[binary-encounter-Bethe (BEB) theory on Hartree-Fock orbitals with an ωB97M-V threshold] gaseous AsMe2(NHtBu), name: (tert-butylamino)dimethylarsine (remark: not checked against measurements): energy of the electron-impact ionisation cross-section maximum = 72 eV
[binary-encounter-Bethe (BEB) theory on G0W0 levels//ωB97X-D3(BJ)] gaseous PH2(vinyl), name: vinylphosphine (remark: not checked against measurements): energy of the electron-impact ionisation cross-section maximum = 66 eV
[binary-encounter-Bethe (BEB) theory on Hartree-Fock orbitals with an ωB97M-V threshold] gaseous MgCp(tBu), name: (tert-butyl)(cyclopentadienyl)magnesium (remark: not checked against measurements): energy of the electron-impact ionisation cross-section maximum = 70 eV
[binary-encounter-Bethe (BEB) theory on G0W0 levels//ωB97X-D3(BJ)] gaseous ZnMe2(SMe2), name: (dimethyl sulfide)dimethylzinc (remark: not checked against measurements): energy of the electron-impact ionisation cross-section maximum = 76 eV
[binary-encounter-Bethe (BEB) theory on G0W0 levels//ωB97X-D3(BJ)] gaseous GaH3(NH3), name: amminetrihydridogallium (remark: not checked against measurements): energy of the electron-impact ionisation cross-section maximum = 72 eV
[binary-encounter-Bethe (BEB) theory on G0W0 levels//ωB97X-D3(BJ)] gaseous Li(Me-amd), name: (N,N'-dimethylacetamidinato)lithium (remark: not checked against measurements): energy of the electron-impact ionisation cross-section maximum = 70 eV
[binary-encounter-Bethe (BEB) theory on G0W0 levels//ωB97X-D3(BJ)] gaseous BCl2I, name: dichloroiodoborane (remark: not checked against measurements): energy of the electron-impact ionisation cross-section maximum = 63 eV